| Compound | Space group | Method | Formation energy [eV per atom] |
|---|---|---|---|
| SiCO4 | C2221 | PBEsol | -1.92 |
| AgIn2Ga3S4Se4 | P2 | r²SCAN+D3(BJ)-ATM | -0.70 |